Within MACE-MPA-0 (machine-learned potential), orthorhombic Ga₂Co₃B₂ [No. 65] is found to have a bulk modulus K of 191 GPa.

KAg2BiCl6 [R-3] was studied in PET-MAD-S 1.6 (machine-learned potential), where its bulk modulus K equals 14 GPa.

hexagonal MnLu₆As₂ [No. 189] was studied in PET-OMat-S (machine-learned potential), where its bulk modulus K equals 61 GPa.

monoclinic SnMgS₃ [No. 15] was studied in MACE-MPA-0 (machine-learned potential), where its bulk modulus K equals 45 GPa.